First-principles data

B₂AsP (space group R3m), 1 + 1 superlattice by DFT-r2SCAN -> mean lattice thermal conductivity at 300 K 364.9 W/(m K), lattice thermal conductivity across the c axis at 300 K 410.4 W/(m K), lattice thermal conductivity along the c axis at 300 K 273.7 W/(m K), mean lattice thermal conductivity at 300 K with a single isotope of each element 388.8 W/(m K)
AgCu (space group Pm-3m) by DFT-r2SCAN -> density 9.896 g/cm³, mean distance to the nearest neighbour 2.653 Å, lattice constant a 3.064 Å, mean distance from the Ag site to its 8 nearest neighbours 2.653 Å; vs experimental value: AgCu (amorphous): density 9.75 g/cm³ (metallic glass)
intermetallic Ti₂NiAu (space group P4mm) by DFT-PBEsol -> elastic constant C13 136.3 GPa, elastic constant C33 220.9 GPa, elastic constant C44 94.63 GPa, Drude plasma energy (mean over directions) 3.735 eV, Drude plasma energy (in the basal plane) 4.007 eV, Drude plasma energy (along c) 3.121 eV
NaCaInF6 (space group P3) by DFT-PBEsol -> bulk modulus 90 GPa